DFT results

- InGaAsSb (P-4m2): HSE06 ΔHf -0.28 eV/atom
- WSe3 (Pm-3m), +2.4% biaxial strain in the (001) plane, other dimensions held: GFN1-xTB (tight binding) (remark: without LO-TO splitting) highest-frequency Γ mode without LO–TO splitting 256 cm-1
- W4C3 (I4/mmm): rev-vdW-DF2 (remark: doubtful: it includes the strain energy of another functional's geometry) ΔHf 0.09 eV/atom
- Zr2SiGeO8 (I-4): PBEsol transverse acoustic velocity vT in polycrystalline form 4.130 km s⁻¹, Debye temperature from elastic constants 636.9 K
- GeSi8C (R3m): r²SCAN cell volume per atom 18.4 Å3/atom
- IrPdCuGa (F-43m), (001)-plane biaxial strain: -2%: HSE06 calculated band gap 0.00 eV
- Sr2PdO4 (Cmmm): WC (remark: without LO-TO splitting) highest-frequency Γ mode without LO–TO splitting 495 cm-1
- LiCd2AlSe4 (I-42m): PBEsol hole effective mass (harmonic mean over directions) 0.359 m0, shear modulus (VRH average) 16.12 GPa, VRH-averaged elastic modulus E 43.12 GPa, C11 58.73 GPa, C12 35.31 GPa
- ScRhGe (P-62m): HISS N(E) within ~0.2 eV of EF 0.224 states/eV per atom
- B2 RuAl (Pm-3m), +4.5% shear strain between [001] and [110]: PET-MAD-S 1.6 (machine-learned potential) lowest optical-branch frequency at the BZ center (negative for an imaginary mode) 290.8 cm-1
- BaIn2 (P6/mmm): PBEsol cell volume per atom 34.5 Å3/atom
- Hf2PbN (P6_3/mmc): r²SCAN cell volume per atom 17.2 Å3/atom
- SnGe3C2 (P3m1), at 5 GPa: PBEsol cell volume per atom 16.1 Å3/atom
- B2PSb (R3m): HSE06 calculated band gap 0.96 eV
- Hf2GaC (R-3m), -1.5% strain applied along the [11-20] axis: PBEsol N(E) within ~0.2 eV of EF 0.282 states/eV per atom, average Fermi velocity 6.186 10⁵ m/s, E_strain 2.924 meV/atom, uniaxial stress (tension positive) -4.009 GPa
- La4PAsSb2 (P2/m), -1% strain applied along the [001] axis: HISS+SOC calculated band gap 0.00 eV